{"formula": "α-cristobalite SiO2(101) with 4.9 single silanols per nm²", "case": "band of the Si-O stretch of OH bonded to Si (mixed with the bend of OH bonded to Si; motion of the slab's own bonds; the lower in wavenumber of 2 such; 2 modes per cell) at the reacting site after the step La-O-H* + HfCl4 → La-O-HfCl3* + HCl (earlier: LaCp3 binds at O-H and loses Cp as CpH, then H2O replaces the grafted group's Cp with OH, releasing CpH (twice)), 1.6 nm² cell", "xc": "rev-vdW-DF2", "remark": "the product may have lower forms", "average length of the stretching bonds [angstrom]": 1.644}